DFT results

LiBeBr3 (space group C2221) was studied in r2SCAN+rVV10, where its net magnetic moment μ equals 0.00 μ_B/atom.
LiPmCu2As2 (space group P-3m1) was studied in r²SCAN (remark: 4f moments left out), where its net magnetic moment μ equals 0.00 μ_B/atom.
AuSnSb (space group P63/mmc) was studied in PBEsol, where its mean atomic volume equals 24.9 Å³ per atom.
Within DD-RSH-CAM, TlSmO2 (space group R-3m) (remark: 4f levels left out) is found to have a theoretical DD-RSH-CAM direct–fundamental gap difference Eg,dir − Eg of 0.00 eV.